Calculated properties

Calculations on a defect pair of a Zn-on-Ga antisite defect and an O vacancy in indium gallium zinc oxide InGaZnO₄ (P2/m, #10) (Ga and Zn ordered in rows, charge 0, spin 1/2, on the O site with 2 Ga and 2 Zn at a mean 1.99 Å, about Cs symmetry, nucleus: In with 6 O at 2.16 to 2.21 Å, 4.86 Å from the atom with the most spin, mean of 2 alike) with HSE06 (remark: this charge is never the stable one; the isotropic part lacks core polarization) yield a smallest-magnitude principal value of the ¹¹⁵In hyperfine tensor of 53.9 MHz, an intermediate-magnitude principal value of the ¹¹⁵In hyperfine tensor of 54.2 MHz and a principal ¹¹⁵In hyperfine coupling constant of largest magnitude of 56.6 MHz.

Calculations on the reaction Na-O + H2 → Na-H + H-O of one molecule with one Na-O bond in amorphous Na2Si2O5 (at one 2.23 Å bond picked as typical, with the attacked Na bonded to 5 O, and the leaving O to 1 Si and 3 Na at angles of 97°, 97° and 134° to the bond, at the transition state) with r²SCAN+rVV10 (remark: a learned potential made the glass; other bonds change too; the attacked bond doesn't fully break) yield a net Bader charge of the sodium atom under attack of 0.84 e, a partial charge (Bader) on the leaving O of -1.46 e, a Bader charge of the molecule-derived attacking H of -0.75 e and a Bader charge on the transferred H atom of 0.61 e.

Calculations on an O atom (bonded to 4 Zn; 2.75 Å from the defect) at an O vacancy holding one H (charge -1; as H on metal; the missing O was bonded to 1 In and 3 Zn; nearest metals Zn at 1.9 Å, Zn at 2.0 Å, Zn at 2.1 Å, In at 2.2 Å and Zn at 3.1 Å) in a-InZnO (In:Zn = 1:3) with LAK on r²SCAN geometries (remark: such values missed their lab check; a learned potential made the glass; it may ionize in a larger cell; metals trap two of the electrons, and in HSE06 such forms are almost never as stable as charge +1) yield a ¹⁷O quadrupolar coupling constant C_Q of -1.63 MHz.

Calculations on I-substituted 2H-MoTe₂ (P63/mmc, 2.08% of Te replaced, N_I = 5.4×10²⁰ cm⁻³) (bulk layered crystal, periodic array of neutral dopants, at the undoped r2SCAN+rVV10 lattice, no spin-orbit coupling) with LAK on r²SCAN+rVV10 geometries (remark: not checked against measurements) yield a doping-induced shift of the lowest sublevel of the split conduction band edge (majority spin) of -0.114 eV, a spectral weight of the lowest-energy component of the split conduction band edge Ec for majority-spin electrons of 58 %, a dopant-induced energy shift of the second-lowest level arising from conduction-band-edge splitting in the majority-spin channel of 0.017 eV, a spectral weight of the second-lowest level into which the conduction band edge splits, majority spin of 28 %, a majority-spin shift of the third-lowest conduction-band-edge sublevel upon doping of 0.061 eV and a spectral weight of the third-lowest level into which the conduction band edge splits, majority spin of 9 %.

Calculations on Co substituting for Al at the Σ5 (310)[001] symmetric tilt grain boundary in IrAl with the CsCl structure (most stable site, one solute atom per 0.85 nm²) with r²SCAN yield a nearest Al neighbor distance of the Co solute of 2.38 Å, a nearest Ir neighbor distance of the Co solute of 2.58 Å, a Bader charge on the Co solute atom of 0.15 e, a Hirshfeld spin moment of the Co solute of 1.86 μB and a volume of the Voronoi polyhedron around the Co solute of 14.5 Å^3.

Calculations on a Zn atom (bonded to 5 O; to 4 O without the defect; 2.94 Å from the defect) at interstitial H (charge +1; as a hydroxyl; nearest metals Zn at 2.4 Å, In at 2.7 Å, In at 2.8 Å, Zn at 2.9 Å and Ga at 3.2 Å) in In-Ga-Zn oxide (amorphous, 1:4:1 metal atomic ratio) with HSE06 on r²SCAN geometries (remark: such values missed their lab check; a learned potential made the glass) yield a ⁶⁷Zn quadrupole coupling constant (C_Q) of 33.4 MHz.

With binary-encounter-Bethe (BEB) theory on G0W0 levels//ωB97X-D3(BJ), we obtain for gaseous IrCl2Br (name: bromodichloroiridium) (remark: not checked against measurements) a total electron-impact ionization cross section Q_ion(10 eV) of 0.0655 Å², a total electron-impact ionization cross section Q_ion(12 eV) of 0.812 Å², a total electron-impact ionization cross section Q_ion(15 eV) of 3.18 Å², a total electron-impact ionization cross section Q_ion(20 eV) of 7.43 Å², a total electron-impact ionization cross section Q_ion(30 eV) of 12.7 Å² and a total electron-impact ionization cross section Q_ion(50 eV) of 16.6 Å².

With r²SCAN+rVV10, we obtain for the reaction ZrBr* + F* + SiBr4(g) → ZrBr2* + SiFBr3(g) at a top Zr atom (originally bonded to 6 F) on amorphous ZrF4 (1.39 nm² cell) (remark: not checked against measurements; one site of one small amorphous model) a reaction energy for uptake of the ligand of 0.12 eV.

With DD-PBE0 on HSE06 geometries, we obtain for a defect pair of a S dopant on a P site and an In vacancy in zinc-blende InP (F-43m, #216) (charge 0, spin 1, about Cs symmetry, nucleus: P with 4 In at 2.56 Å, 4.05 Å from the atom with the most spin, mean of 2 alike) (remark: the ground state is unsure; the isotropic part lacks core polarization) a ³¹P isotropic hyperfine interaction a_iso of 12.6 MHz and an axial hyperfine parameter b of phosphorus-31 (with A∥ = a + 2b) of 8.80 MHz.

Calculations on InGaZnO4 (R3m) with Sc on 11.1% of the Ga sites (1.4×10²¹ cm⁻³) (crystal with Ga and Zn in separate layers, periodic array of neutral dopants, at the undoped r2SCAN lattice, no spin-orbit coupling) with HSE06 on r²SCAN geometries (remark: not checked against measurements) yield a number of delocalized host-band carriers per dopant atom of 0.00, a calculated undoped host band gap of 2.995 eV and a calculated minimum filled-to-empty band gap E_gap of the doped material across the Brillouin-zone sampling points of 3.118 eV.

Calculations on Ta at an interstitial site in ordered Mg₀.₇₅Cd₀.₂₅Te (P-43m, #215) (an ordered alloy) with DD-RSH-CAM yield a distance between Ta and its nearest neighbor Te in the +3 charge state of 2.96 Å, a distance between Ta and its nearest neighbor Te in the +2 charge state of 3.03 Å, a distance between Ta and its nearest neighbor Cd in the +1 charge state of 2.83 Å and a distance between Ta and its nearest neighbor Te in the -1 charge state of 2.82 Å.

Calculations on the band of the rock of CH3 bonded to Al (the lower in wavenumber of 2 such; one mode per cell) at the reacting site after the step AlHMe2 → AlMe2* + H* on bare Mo(110) surface (1.1 nm² cell) with PBEsol (remark: such values missed their lab check in r2SCAN+rVV10; the product may have lower forms) yield a vibrational frequency in the harmonic approximation of 593 cm-1.

With r²SCAN ΔSCF on r²SCAN+rVV10 geometries, we obtain for a C atom (in C3H9Pt; bonded to 3 H and Pt; C-Pt 2.13 Å; one of 2 alike) of reacted Pt(MeCp)Me3 (split into C3H9Pt (on Al) and C6H7 (on Al)) on bare Al(111) (coverage 0.91 per nm²) (remark: its lab check passed, but had no case like this; other products may be lower) a C 1s core-level binding energy (CLBE, Fermi-level reference, aligned to one measured peak) of 283.45 eV.

Calculations on a Cl atom (in ClW; bonded to W) of reacted WCl5 (split into ClW (on Ta) and 4 × Cl (on Ta)) on bare Ta(110) (coverage 0.81 per nm²) with r²SCAN+rVV10 (remark: other products may be lower) yield a length of the Cl–W bond of 2.28 Å and a height relative to the topmost heavy atom of the surface before adsorption of 3.9 Å.

With r²SCAN on r²SCAN+rVV10 geometries, we obtain for a C atom (bonded to H, 2 C and Co, and to Ni of the surface) of intact adsorbed CoCp2 on bare Pnma-NiSi(010) (shortest cell edge along b) (coverage 0.89 per nm²) (remark: the thin slab distorts; the surface is metastable, as it has a lower form; partly dissociated, with a bond stretched by over 18%; a bond of the surface opens) a Bader charge on C in the ground state of -0.26 e, a QTAIM charge of C in the presence of the core hole, including the hole's charge of -1.20 e and an adsorbate Bader electron gain in the core-hole state (overstates charge transfer) of 0.81.

With rev-vdW-DF2, we obtain for inward N diffusion at the FM Co(0001) surface (the most weakly bound atom of an adsorbed layer of 4.2 N atoms/nm² (2 per cell), with the others left on the surface, from its most stable site up to 2.15 Å deep to that 2.15 to 4.3 Å deep) (remark: not checked against measurements) an overall barrier height excluding zero-point energy of 1.47 eV, a zero-point energy correction to the barrier of -0.01 eV and a rate prefactor ν at 300 °C of 7.4e+12 s⁻¹.

Calculations on gaseous GeEtCl (name: chloro(ethyl)germanium) with binary-encounter-Bethe (BEB) theory on G0W0 levels//ωB97X-D3(BJ) (remark: not checked against measurements) yield a total electron-impact ionization cross section Q_ion(10 eV) of 0.217 Å², a total electron-impact ionization cross section Q_ion(12 eV) of 0.758 Å², a total electron-impact ionization cross section Q_ion(15 eV) of 2.54 Å², a total electron-impact ionization cross section Q_ion(20 eV) of 5.81 Å², a total electron-impact ionization cross section Q_ion(30 eV) of 10.1 Å² and a total electron-impact ionization cross section Q_ion(50 eV) of 13.1 Å².

Calculations on SiH₃CH₃* → SiH₂CH₃* + H* over RuSi(110) in the CsCl structure type, Ru/Si-terminated, carrying 3.1 PF₃/nm² (0.97 nm² cell) with r²SCAN+rVV10//rev-vdW-DF2 (remark: the same calculation in rev-vdW-DF2 missed its lab check on clean surfaces' barriers; it may split as it lands) yield an activation energy (Ea) relative to the adsorbed reactant state of 0.27 eV.

With ωB97X-D3(BJ), we obtain for GaF₃ + Si₂Cl₆ → Ga(SiCl₃)F₂ + SiCl₃F (silylation, gas phase) a Ga–Si internuclear separation for the new bond in the first-listed product of 2.37 Å, a Mayer bond index for the Ga-Si bond formed in the first product of 0.89, a charge on Ga in the first product from Hirshfeld population analysis of 0.57 e, a r_Si–F (new bond in product 2) of 1.58 Å, a BO_Mayer(Si–F) of the new bond in product 2 of 1.18 and a partial atomic charge of silicon in the second product (Hirshfeld method) of 0.42 e.

With HSE06, we obtain for oxygen vacancy (V_O) in amorphous indium silicon zinc oxide with In:Si:Zn = 3:1:2 (mean over 4 sites with 2 In + 2 Zn around the O site) (remark: a learned potential made the glass; not checked against measurements) a minimum one-hop energy barrier for vacancy migration, charge +2 of 0.93 eV.

Calculations on H loss from Ta(CH₃)₃Cl₂* to give Ta(CH₂)(CH₃)₂Cl₂* and H* on the Si-terminated (10-12) facet of TaSi₂ already carrying 6.5 I adatoms per nm² (1.53 nm² cell) with harmonic transition-state theory on rev-vdW-DF2 (remark: this method missed its lab check on clean surfaces' barriers; the surface itself rearranges; an adsorbed state may be short-lived; the layer rearranges into a higher form than its reference, and a lower one may exist; the search may have missed a lower arrangement of the layer; may be too fast, as any rise to the separated fragments isn't counted) yield a 200 °C forward rate constant, log10(k/s⁻¹) of -12.1, a 300 °C forward rate constant, log10(k/s⁻¹) of -8.2 and a 400 °C forward rate constant, log10(k/s⁻¹) of -5.4.

Calculations on gaseous Mo(O)H2 (name: dihydridooxomolybdenum) with G0W0@ωB97X-D3(BJ)//ωB97X-D3(BJ) (remark: not checked against measurements) yield an IE of occupied level 7, numbered from the top with degenerate levels merged of 14.1 eV, an IE of occupied level 8, numbered from the top with degenerate levels merged of 14.2 eV and an IE of occupied level 9, numbered from the top with degenerate levels merged of 28.6 eV.

Calculations on AlH₃F* → AlH₂F* + H* over the clean Al-terminated D023-ZrAl₃(110) surface with harmonic transition-state theory on rev-vdW-DF2 (remark: this method missed its lab check on barriers; the saddle is mainly another motion than the bond's breaking) yield a 200 °C forward rate constant, log10(k/s⁻¹) of 12.2, a 300 °C forward rate constant, log10(k/s⁻¹) of 12.3, a 400 °C forward rate constant, log10(k/s⁻¹) of 12.4 and a log10 of the reverse reaction rate per site in s⁻¹ at unit coverages and 300 °C of 9.5.

With r²SCAN with half a core hole, we obtain for an O atom (of a hydroxyl; neighbours Zn at 1.91 Å (which has 4 O), Zn at 1.95 Å (4 O), Zn at 2.07 Å (4 O); H at 1.017 Å; 1.02 Å from the defect) at interstitial H (charge +1; as a hydroxyl; nearest metals Zn at 2.2 Å, Zn at 2.4 Å, Zn at 2.5 Å, Ga at 2.7 Å and Zn at 2.9 Å) in a-GaZnO (Ga:Zn = 2:1) (1 eV broadening, energy scale calibrated to ZnO's measured peak) (remark: such values missed their lab check; a learned potential made the glass) a photon energy at which the O K-edge absorption cross section first reaches 0.25 Mb of 533.54 eV, an O K-edge XAS intensity-weighted average energy (IWAE, 528–548 eV) of 540.74 eV, an O K-edge XAS peak position (1st of 2 peaks) of 536.9 eV and an energy of the 2nd of 2 peaks in the O K-edge XANES of 541.3 eV.

With PBEsol, we obtain for AlAs (F-43m) (in tension along [211], other stresses relaxed) (remark: the same calculation in r2SCAN missed its lab check) an ideal tensile strength σ_ideal at the first Cauchy stress maximum of 14.9 GPa.

Calculations on the gas-phase TS for protolytic formation of Si(NHNH₂)(OCH₃)₃ from Si(OCH₃)₄ and N₂H₄ with release of CH₃OH (singlet path) with ωB97X-D3(BJ) yield a length of the breaking Si–O bond of 1.99 Å, a Mayer bond order of the scissile silicon–oxygen bond of 0.63, a length of the breaking H–N bond of 1.28 Å, a Mayer bond order of the scissile hydrogen–nitrogen bond of 0.48, a bond-forming Si···N distance of 1.85 Å and a Mayer bond order of the developing silicon–nitrogen bond of 0.94.

With r²SCAN on r²SCAN+rVV10 geometries, we obtain for a Zr atom (in C6H18N3Zr; bonded to 3 N, and to Ge of the surface) of the adsorbed product of the step Ge-H* + Zr(NMe2)4 → Ge-Zr(NMe2)3* + HNMe2 on Ge(100)-(2×1):H with H–Ge–Ge–H dimers (coverage 0.78 per nm²) (remark: the product may have lower forms) a Bader charge on Zr in the ground state of 2.17 e, a QTAIM charge of Zr in the presence of the core hole, including the hole's charge of 1.96 e and an adsorbate Bader electron gain in the core-hole state (overstates charge transfer) of 0.45.

With RPBE on r²SCAN geometries, we obtain for Rh diffusing by the vacancy mechanism in niobium nitride NbN (P-6m2, #187) (on N's site, paired with a vacancy of N) (remark: the same calculation in r2SCAN missed its lab check; an upper bound) an Ea for diffusion at constant cv of 2.24 eV.

With DD-r²SCAN, we obtain for a defect pair of a W dopant on a Hf site and an Y dopant on a Hf site in monoclinic HfO₂ (P2₁/c, #14) (in its lowest form at each charge) (remark: not checked against measurements) an Ω_rel at q = 0 of 2.3 Å^3.

With r²SCAN, we obtain for a single N atom inserted into amorphous Ta₅₀Si₂₀N₃₀ (mean over cells, at the highest saddle of the easiest endless path) (remark: a learned potential made the glass) a shortest N–host distance of 1.72 Å and a nitrogen coordination number of 3.3.

With r²SCAN + one-dimensional multiphonon theory with HSE06 coupling, we obtain for a defect pair of a substitutional C impurity and a substitutional C impurity in Si-I (net spin 1 μB at charge -1 and 0 μB at charge -2) (remark: the pair isn't bound at some charges; such values missed their lab check badly, and real capture can be far faster) an electron trapping cross-section at 300 K, direct multiphonon mechanism, trap charge -1 before capture of 4.7e-17 cm².

With RPBE//r²SCAN+rVV10, we obtain for the removal of one surface atom as H2O(g) on (1-102)-oriented α-Al₂O₃ with 4.1 HBr/nm² adsorbed on a previously adsorbate-free surface (1.22 nm² cell) (remark: not checked against measurements; an upper bound) a removal energy at the easiest site found, with any ligands taken from the surface of 2.37 eV.